Calculated properties

In2Sn(001) (space group #12), 13.0 Å film
functional: PBEsol
E_vac − E_F: 4.17 eV

La2AlSi, (110) film, about 10 Å thick (on the ordered crystal's own axes)
functional: r2SCAN
E_vac − E_F: 2.68 eV